Computed values

| formula | symmetry | theory | atomic volume [A^3/atom] |
|---|---|---|---|
| Ca₂CdSnN | P4/mmm | r²SCAN+D3(BJ) | 21.4 |